Simulation summary

α-cristobalite SiO2(101) with 4.9 single silanols per nm², band of the O-C stretch of CH3 bonded to O (the 3rd highest in wavenumber of 3 such; one mode per cell) at the reacting site before the step O-Hf(OMe)3* → O-HfH(OMe)2* + H2C=O (earlier: Hf(OMe)4 monomer binds at O-H and loses OMe as MeOH), 1.6 nm² cell by rev-vdW-DF2 (remark: not checked against measurements) => infrared intensity (per cell, field normal to the surface) 0.0 km/mol
Si(001)-2×1 with all other surface sites capped by H, band of the scissor of GeH2 bonded to two Ge (one mode per cell) at the reacting site after the step Ge2H6(g) → Ge2H5* + H* (at the two atoms of one dimer (bare Ge and bare Ge)), 2.4 nm² cell by rev-vdW-DF2 (remark: not checked against measurements; the product may have lower forms) => infrared intensity (per cell, field normal to the surface) 26 km/mol
bare Mo(110), band of the in-plane vibration of H bonded to three Mo (mixed with the up-and-down vibration of H bonded to three Mo; the 2nd highest in wavenumber of 3 such; one mode per cell) at the reacting site before the step SiH2* → SiH* + H* (earlier: SiH4 dissociates at its bond to H, then the fragment gives H to the face), 1.1 nm² cell by rev-vdW-DF2 (remark: not checked against measurements) => infrared intensity (per cell, field normal to the surface) 0.0 km/mol
hydroxylated m-HfO2(-111) (2.3 terminal OH and 2.3 μ-OH per nm²), band of the bend of CH bonded to two C and Ru (the 6th highest in wavenumber of 6 such; 5 modes per cell) at the reacting site after the step O-H* + RuCp2 → O-Ru(C5H5)* + CpH, 1.3 nm² cell by PBEsol (remark: not checked against measurements; the product may have lower forms; rough, from few k-points) => infrared intensity (per cell, summed over both in-plane directions) 64 km/mol
NH2/NH-terminated β-Si3N4(0001) (6.0 NH2 nm⁻², 6.0 NH nm⁻²), band of the rock of CH3 bonded to Si (the lower in wavenumber of 2 such; one mode per cell) at the reacting site after the step N-H* + SiMe3(NMe2) → N-SiMe2(NMe2)* + CH4, 1.5 nm² cell by PBEsol (remark: not checked against measurements; the product may have lower forms) => infrared intensity (per cell, field normal to the surface) 1.0 km/mol
a-InGaZnO4 with 6.9 surface OH sites per nm², band of the scissor of CH2 bonded to C and N (mixed with the antisymmetric deformation of CH3 bonded to C; 2 modes per cell) at the reacting site before the step O-SiH2(NEt2)* + H2O → O-SiH2(OH)* + HNEt2 (earlier: SiH2(NEt2)2 binds at O-H and loses NEt2 as HNEt2), 1.2 nm² cell by PBEsol (remark: not checked against measurements; one small patch, and a learned potential made the glass) => infrared intensity (per cell, field normal to the surface) 9.1 km/mol